Q: What does HSE06-D3(BJ)//r2SCAN+rVV10 with a ωB97M-V cluster correction give for the etch step (*O)2SiCl2 + HCl(g) → (*O)SiCl3 + *OH (HCl breaking the Si-O back bond; once the site has reacted with 1 HCl) on α-cristobalite SiO2(101) with 4.9 single silanols per nm² (1.63 nm² cell) (remark: r2SCAN+rVV10 missed its lab check on barriers)?
A: The activation energy from the adsorbed state is 1.92 eV, the relative TS energy (separated reactants = 0) is 1.49 eV and the E_a (reverse) is 0.76 eV.